Computed values

r2SCAN run on ordered CaTe0.75Se0.25 (space group Pm-3m) (remark: doubtful: it includes the strain energy of another functional's geometry) finished: energy of mixing from CaSe and CaTe in the Fm-3m structure = 33.71 meV/atom
HSEsol run on ScAlN2, (110) film, about 8 Å thick ({100} on the underlying cubic axes), with Lu for the outermost Sc finished: ionization energy = 3.09 eV